PBEsol predicts that a neutral vacancy on the gallium sublattice (site 4 of 6) in As1 Ga6 P3 Sb2 (P3m1, #156) (36-atom cell) has a calculated energy separation between the highest filled and lowest empty states of 0.000 eV. HSE06 predicts that Cu2 S4 Sn1 Zn1 (Pmn2₁, #31) has a calculated energy separation between the highest filled and lowest empty states of 1.264 eV. r2SCAN+D3(BJ)-ATM+SOC gives a neutral vacancy on the hafnium sublattice (site 2 of 2) in Cu4 Hf3 Sn4 (I4̄2m, #121) (33-atom cell) a calculated energy separation between the highest filled and lowest empty states of 0.000 eV. HSE06 predicts that a neutral vacancy on the tellurium sublattice (site 2 of 3) in Pb2 Se1 Sn2 Te3 (P1, #1) (32-atom cell) has a calculated energy separation between the highest filled and lowest empty states of 0.193 eV. LDA gives ZrSnS3Se (Pmn21) a calculated energy separation between the highest filled and lowest empty states of 0.000 eV. PBEsol predicts that a palladium dopant on a tin site in rock salt SnTe (1 in 16) has a calculated energy separation between the highest filled and lowest empty states of 0.000 eV. HSE06+D3(BJ) gives a neutral native platinum interstitial in Pt1 Se4 Zr1 (C2/m, #12) (36-atom cell) a calculated energy separation between the highest filled and lowest empty states of 0.137 eV. DD-r2SCANH gives a neutral vacancy on the phosphorus sublattice (next to 1 Al and 3 In) in Al1 In2 P3 (C222, #21) (24-atom cell) a calculated energy separation between the highest filled and lowest empty states of 0.000 eV. r2SCANh gives a bromine dopant on an oxygen site (site 3 of 8) in O2 Si1 (P1, #1) (1 in 32) a calculated energy separation between the highest filled and lowest empty states of 3.334 eV, a net μ_spin per cell of 1 μ_B and a largest single-site spin moment (m_max) of 0.297 μ_B. HISS gives a neutral vacancy on the iodine sublattice (3-fold site) in orthorhombic EuI₂ (Pbca, #61) (24-atom cell) a calculated energy separation between the highest filled and lowest empty states of 0.819 eV, a net μ_spin per cell of 57 μ_B and a largest single-site spin moment (m_max) of 7.047 μ_B. HSE06 gives a rhenium dopant on a germanium site in LiNbO3-type ZnGeO₃ (R3c, #161) (1 in 8) a calculated energy separation between the highest filled and lowest empty states of 1.970 eV and a net μ_spin per cell of 3 μ_B. HSE06 predicts that As7 Ga8 P1 (R3, #146) has a calculated energy separation between the highest filled and lowest empty states of 0.142 eV. HSE06 predicts that a germanium dopant on an arsenic site (site 1 of 2) in Ag1 As5 Ba8 (I4̄, #82) (5% Ge) has a calculated energy separation between the highest filled and lowest empty states of 0.764 eV and a net μ_spin per cell of 1 μ_B. PBEsol gives a chromium dopant on a copper site in Zn-kapellasite (H₆Cu₃ZnO₆Cl₂) (1 in 6) a calculated energy separation between the highest filled and lowest empty states of 0.000 eV. DD-RSH-CAM gives a neutral Ca vacancy in Ca2NH (R-3m) (28-atom cell) a calculated energy separation between the highest filled and lowest empty states of 1.697 eV, a net μ_spin per cell of 2 μ_B and a largest single-site spin moment (m_max) of 0.638 μ_B. MS-PBEl predicts that a neutral vacancy on the antimony sublattice (site 1 of 3) in Ga3 In4 Sb7 (R3, #146) (28-atom cell) has a calculated energy separation between the highest filled and lowest empty states of 0.000 eV. vdW-DF predicts that In8P6AsSb (Pm) has a calculated energy separation between the highest filled and lowest empty states of 0.025 eV. mBEEF gives In5GaSb6 (Pmm2) a calculated energy separation between the highest filled and lowest empty states of 0.000 eV. r2SCAN50 predicts that a neutral vacancy on the chlorine sublattice in Cl6 Cs2 Ti1 Tl1 (R3̄, #148) (30-atom cell) has a calculated energy separation between the highest filled and lowest empty states of 3.695 eV, a net μ_spin per cell of 4 μ_B and a largest single-site spin moment (m_max) of 1.630 μ_B. PBEsol+D3(BJ) predicts that a neutral vacancy on the indium sublattice (site 4 of 5) in Al1 As6 In5 (Pm, #6) (24-atom cell) has a calculated energy separation between the highest filled and lowest empty states of 0.000 eV. r2SCAN gives a sulfur dopant on an antimony site (site 2 of 4) in Cd1 Ga4 Sb4 Se1 (Cm, #8) (1 in 12) a calculated energy separation between the highest filled and lowest empty states of 0.000 eV. r2SCAN gives a neutral arsenic-on-calcium antisite defect (10-fold site) in As3 Ca2 Zn2 (P1̄, #2) (28-atom cell) a calculated energy separation between the highest filled and lowest empty states of 0.000 eV. mTASK predicts that a strontium dopant on a lanthanum site (site 1 of 2) in La4 Mn1 O1 Se6 (P6₃mc, #186) (1 in 8) (remark: doubtful) has a calculated energy separation between the highest filled and lowest empty states of 0.000 eV. HSE06+D3(BJ) gives sulphotsumoite (Bi₃Te₂S) a calculated energy separation between the highest filled and lowest empty states of 0.039 eV.